Q: What does LDA give for tetragonal CdZnS2 (P-4m2, no. 115) (pressure: 0.5 GPa)?
A: The m_h* (harmonic average over directions) is 0.298 m₀.

Task: estimate the GGA-PBEsol result for tetragonal AlNbRu2 (P4/mmm, no. 123).
Answer: θ_D^el 485.2 K